Simulation summary

Within rev-vdW-DF2, Ru$_{In}$ in chalcopyrite silver indium sulfide (I$\bar{4}$2d) (1 of 8 replaced) (remark: doubtful: it includes the strain energy of another functional's geometry) is found to have a substitution energy of 2.39 eV.